Calculated properties

DFT-PBEsol gives KSrCO3F [P-6m2] (remark: doubtful) a harmonic mean of the directional hole effective masses of 1.642 m_0.